Formula, Space group, Functional, Remark, Result
ZnScMg, P4/nmm, r2SCAN+rVV10, -, calculated band gap 0.0 eV
stannite-type AZTS, -, DFT-LDA, -, mean atomic volume 22 Å3/atom
ScGaCu2O4, P-3m1, SevenNet-l3i5 (machine-learned potential), without LO-TO splitting, ω_max(Γ) 730 cm^-1
Ni2CoFe, I4/mmm, PET-OMat-S (machine-learned potential), -, mean atomic volume 11 Å3/atom